First-principles data

Crystal  Case  Theory  Remark  Δ(E$_F$ − E$_{CBM}$) on switching on spin-orbit coupling for the pristine host in the rigid-band approximation (RBA) at the same n-type carrier density [eV]
Sb-site-doped InSb (F-43m) with 9.0×10²⁰ Te atoms per cm³ (6.25% of that sublattice)  periodic array of neutral dopants, at the undoped r2SCAN+rVV10 lattice  r2SCAN  not checked against measurements  -0.127
Ce-doped α-Ga$_2$O$_3$ (R-3c) with 3.12% of the Ga sites substituted (1.3×10²¹ cm⁻³)  periodic array of neutral dopants, at the undoped r2SCAN lattice  r2SCAN  not checked against measurements; dopant states pin the Fermi level, so the carrier count is an estimate  0.000